Simulation summary

Q: What does MVS give for a (0001) slab of Ni2Co (film thickness ~12 Å, {111}-oriented with respect to the parent cubic axes, Cu in place of the outermost Ni)?
A: The magnetic moment is 0.86 μB per atom.

Q: What does r2SCAN meta-GGA give for a (11-20)-oriented GaZnMn4C2 surface (P-6m2) (5.7 Å thin film)?
A: The magnetic moment is 1.44 μB per atom.

Q: What does DFT-LDA give for GaCo4Sc5 (P4/mmm) (remark: doubtful)?
A: The magnetic moment is 0.07 μB per atom.

Task: estimate the r2SCAN meta-GGA result for Ni7Pt2Co2 (C2/m).
Answer: magnetic moment 0.89 μB per atom

Q: What does DFT (PBEsol) give for Co2NiGe2 (P-6m2) (remark: not the ground state)?
A: The magnetic moment is 0.31 μB per atom.

Q: What does PBEsol+U give for the (110) surface of Sc2CrF8 (C2/m) (15.3 Å film)?
A: The magnetic moment is 0.36 μB per atom.

Q: What does r2SCAN meta-GGA give for HfTiMnRu (F-43m) (remark: doubtful)?
A: The magnetic moment is 0.18 μB per atom.

Task: estimate the PBEsol+U result for a (010)-oriented MnCa2O4 surface (Pbam) (4.6 Å thin film).
Answer: magnetic moment 0.43 μB per atom

Q: What does AM05 give for Pb2RuCaO6 (P2_1/c)?
A: The magnetic moment is 0.13 μB per atom.

Q: What does SCAN give for Fe6SiGe2 (P-62m)?
A: The magnetic moment is 1.45 μB per atom.

Task: estimate the DFT (PBEsol) result for the (11-20) surface of Mn4AlC2As (P-6m2) (4.4 Å film).
Answer: magnetic moment 1.08 μB per atom

Task: estimate the DFT (PBEsol) result for InZn3Co4Ir4Hf4 (P-43m).
Answer: magnetic moment 0.08 μB per atom

Task: estimate the HSE12s result for a (100) slab of Hf4Se (about 8 Å thick, with titanium in place of the outermost hafnium).
Answer: magnetic moment 0.32 μB per atom

Task: estimate the DFT (PBEsol) result for a (001)-oriented FeCa3N3 surface (Cmcm) (9.9 Å thin film).
Answer: magnetic moment 0.37 μB per atom

Q: What does vdW-DF2 give for a (110)-oriented Mn2TiSb surface (Fm-3m) (8.5 Å thin film) (remark: doubtful)?
A: The magnetic moment is 0.55 μB per atom.

Q: What does DFT-LDA give for VMg2I6 (C2/m)?
A: The magnetic moment is 0.33 μB per atom.

Task: estimate the optB88-vdW result for a (100)-oriented Mn2SrC2 surface (I4/mmm) (3.5 Å thin film).
Answer: magnetic moment 0.45 μB per atom

Task: estimate the HSE06 hybrid DFT result for a (110)-oriented PdPtCo2 surface (P4/mmm) (9.3 Å thin film) (remark: doubtful: the cells may be in different spin or electronic states, so their differences needn't come from the stated change).
Answer: magnetic moment 1.34 μB per atom

Q: What does DFT (PBEsol) give for Cr2Zr2HfN5 (C2/m)?
A: The magnetic moment is 0.46 μB per atom.

Task: estimate the r2SCAN meta-GGA result for a (110) slab of NiPtFe4 (thickness: approx. 8 Å, indexing: ordered cell).
Answer: magnetic moment 2.19 μB per atom

Q: What does r²SCAN-L give for CoTeMoO6 (P2_12_12) (remark: not the ground state)?
A: The magnetic moment is 0.33 μB per atom.

Task: estimate the DFT-LDA result for Be5MnTe6 (Cm).
Answer: magnetic moment 0.42 μB per atom

Task: estimate the DFT (PBEsol) result for the (110) surface of Ni3Fe (P4/mmm) (7.0 Å film).
Answer: magnetic moment 1.18 μB per atom

Task: estimate the DFT (PBEsol) result for a (11-20)-oriented CrTaB4 surface (P6/mmm) (9.2 Å thin film).
Answer: magnetic moment 0.04 μB per atom

Task: estimate the EV93 result for Ni2NbTaSi4 (P4mm).
Answer: magnetic moment 0.10 μB per atom

Q: What does optB86b-vdW+U+SOC give for GdMg3 (Fm-3m) (remark: not the ground state)?
A: The magnetic moment is 1.84 μB per atom.

Task: estimate the optPBE-vdW result for a (110)-oriented FeNaFr2Cl6 surface (Fm-3m) (7.3 Å thin film).
Answer: magnetic moment 0.50 μB per atom

Q: What does MS-B86bl give for Ni2Pt (Cmcm)?
A: The magnetic moment is 0.64 μB per atom.

Task: estimate the rev-vdW-DF2 result for NbCr2Se5S (Cm).
Answer: magnetic moment 0.54 μB per atom

Task: estimate the HISS result for a (100)-oriented MnCs2F2Cl4 surface (I4/mmm) (3.4 Å thin film).
Answer: magnetic moment 0.33 μB per atom

Task: estimate the HSE06 hybrid DFT result for SnFeAg2Se4 (Pmn2_1) (remark: not the ground state).
Answer: magnetic moment 0.50 μB per atom

Q: What does MGGAC give for a (110)-oriented MnCrNb2 surface (Fm-3m) (10.8 Å thin film)?
A: The magnetic moment is 0.53 μB per atom.